First-principles data

PW91 run on SnSSe, As(Se) in a sheet, 8.33% As substitution finished: total spin magnetic moment of the cell = 1 Bohr magnetons, maximum site-projected spin moment = 0.310 Bohr magnetons
DFT (PBE) run on Sr3CaMg8 (P3m1) (remark: doubtful) finished: density of states N(E) averaged over approximately E_F ± 0.4 eV = 0.753 states/eV per atom
DFT (r2SCAN) run on Ba3P (P-31m), K(Ba), 1 out of 18 finished: density of states N(E) averaged over approximately E_F ± 0.4 eV = 0.990 states/eV per atom
r2SCAN0 run on poitevinite (H2CuSO5) (remark: doubtful) finished: theoretical width of the largest electronic gap close to E_F = 5.378 eV
DFT (PBEsol) run on scandium antimonide, (001) film, ca. 12 Å thick, outermost scandium exchanged for aluminum finished: theoretical band gap = 0.0 eV
DFT (PBEsol) run on L21 FeCo2In (1 1 0) surface, 8.3 Å slab finished: vacuum work function = 4.6 eV
MACE-MPA-0 (machine-learned potential) run on PdPtSi2 (Pmc21) finished: arithmetic mean of the Voigt and Reuss shear moduli = 62.73 GPa, E_VRH = 167.2 GPa, frequency of the highest optical mode at Γ in the computed cell = 347.9 cm⁻¹
DFT (PBE) run on AuAg3 (P-6m2), neutral V(Ag) (next to 9 Ag and 3 Au), 36-atom cell, Ag-rich growth conditions (remark: doubtful: it includes the strain energy of another functional's geometry) finished: defect formation enthalpy ΔH_f = 0.6 eV
DFT (r2SCAN) run on marcasite-type OsP2 (Pnnm), (010) surface, 8.8 Å film finished: ionization potential (IP) = 5.4 eV
PBE+D3(BJ) run on SnPtS2Se2 (Pm) finished: lattice constant a = 5.335 Å, lattice constant b = 3.722 Å, cell parameter along the c axis = 6.403 Å, crystallographic density D_x = 7.000 g/cm³, average nearest-neighbor distance = 2.483 Å, lattice angle β of the conventional cell = 90.91 °
DFT (PBEsol) run on CoSbS (P213) finished: harmonic mean of the directional hole effective masses = 0.481 m0
DFT-LDA run on Zn2SeTe (R3m), neutral V(Te), in-plane biaxial strain of +0.5%, (0001) orientation (pseudocubic {111}), 28-atom simulation cell, elemental phases as reference finished: defect formation enthalpy ΔH_f = 3.1 eV
DFT (PBE) run on HfZr (11-20) surface (P-6m2), 7.9 Å slab finished: vacuum work function = 2.6 eV
SevenNet-l3i5 (machine-learned potential) run on Zr2Ti2VN5 (Imm2) finished: volume = 11 Å3/atom
DFT (PBEsol) run on Ga2Al2As3P (Pm), Si substituting for Ga (next to 2 As and 2 P), 1 in 8 finished: lattice constant a = 6.492 Å, lattice constant b = 3.960 Å, cell parameter along the c axis = 6.876 Å, mean distance between the dopant and its 4 nearest neighbours = 2.364 Å, lattice volume change on a per-atom basis = -0.223 %
Stillinger-Weber (force field) run on Zn5S2Se2Te (R3m) (remark: without LO-TO splitting) finished: highest phonon wavenumber at q = 0 (without LO–TO splitting) = 446 cm⁻¹
optB88-vdW run on SrGa4 (I4/mmm), Cd(Ga) (4-fold site), 12.5% Cd substitution finished: density of states N(E) averaged over approximately E_F ± 0.4 eV = 0.266 states/eV per atom
hybrid DFT (HSE06) run on HgCdSTe (11-20) surface (P3m1), 6.6 Å slab finished: theoretical band gap = 2.2 eV
DFT (r2SCAN) run on carbon, sheet finished: lattice constant a = 2.458 Å, geometric thickness (center to center of the outermost atoms) = 0.000 Å
PET-MAD-S 1.6+D3(BJ) (machine-learned potential) run on arsenic selenide (C2/m), neutral V(Se) (site 1 of 3), 30-atom cell, As-rich growth conditions finished: defect formation enthalpy ΔH_f = 1.3 eV
PBE+SOC run on rock-salt lead telluride (0 0 1) surface, 9.8 Å slab finished: ionization potential (IP) = 4.5 eV; vs measured: PbTe (Fm-3m): ionisation energy 4.9 eV (photoemission threshold)
DFT (PBEsol) run on Sn2PbGe3Si4 (Pm) (remark: doubtful: it includes the strain energy of another functional's geometry) finished: enthalpy of formation = 0.2 eV per atom
hybrid DFT (HSE06) run on molybdenum ditelluride, sheet (remark: doubtful: the step to a band edge, which was taken from another method's bands, may not hold here) finished: ionization potential (IP) = 5.2 eV
DFT (PBE) run on Mn2FeGe (1 0 0) surface (Ama2), 6.2 Å slab finished: E_surf = 1.8 J/m^2